DFT results

Sr3Ga4(013) surface (space group Immm, #71) (Sr termination above Ga) was studied in r2SCAN, where its surface energy equals 0.74 J/m2. Within r2SCAN+U, Ca3Fe3SbSi2O14(10-10) surface (space group P321, #150) (O termination above Ca) is found to have a surface energy of 0.98 J/m2. La2NCl3(110) surface (space group Ibam, #72) (a half-occupied layer of Cl termination above Cl) was studied in r2SCAN, where its surface energy equals 0.38 J/m2. Within r2SCAN, the (010) surface of In2O3 (space group Pbca) (ending in O over O and O) is found to have a surface energy of 1.39 J/m2. Within r2SCAN+rVV10, La3BiSe6(110) surface (space group Cmc2_1, #36) (Se termination above La) is found to have a surface energy of 0.65 J/m2. Within r2SCAN+U, Ca2Ni3O8(110) surface (space group C2/m, #12) (O termination above O and Ca) is found to have a surface energy of 1.25 J/m2. Within r2SCAN, ZrFe4Si2(100) surface (space group Pnnm, #58) (a half-occupied layer of Zr termination above Fe) is found to have a surface energy of 2.30 J/m2. Within r2SCAN, Pt6B(110) surface (space group C2/c, #15) (Pt termination above B, Pt and Pt) is found to have a surface energy of 1.87 J/m2. Within r2SCAN, the (001) surface of SrSnS3 (space group Pnma) (ending in S over Sn) is found to have a surface energy of 0.38 J/m2. In2SnBi2(31-1) surface (space group C2/m, #12) (In2SnBi2 termination above In2SnBi2) was studied in r2SCAN+rVV10, where its surface energy equals 0.41 J/m2. NiPt3Si4(10-1) surface (space group P2_1/m, #11) (PtSi termination above Pt) was studied in r2SCAN, where its surface energy equals 1.67 J/m2. Ca3Tl(110) surface (space group Fm-3m, #225) (Ca3Tl termination above Ca3Tl) was studied in r2SCAN, where its surface energy equals 0.40 J/m2.